Computed values

| crystal | space group | case | functional | remark | change in the relaxed work of separation per O atom (its segregation energy from the crystal to the new surface, negative if it embrittles) [eV] | relative change in the relaxed work of separation (from the pure crystal's) [%] | relaxed work of separation (both faces together) [J/m²] |
|---|---|---|---|---|---|---|---|
| NTi | Fm$\bar{3}$m | cleavage along a (100) plane doped with O at N sites, 2.79 O/nm² (1 per 4 in-plane primitive cells), charge-neutral cell, cleaved between planes 2.12 Å apart, Ti and N in the outermost layer of both faces | r²SCAN | not checked against measurements | -0.31 | -4.6 | 2.82 |